* Hf5Ga2B3 [R-3m]: r2SCAN density of states within about 0.2 eV of the Fermi level 0.512 states/eV per atom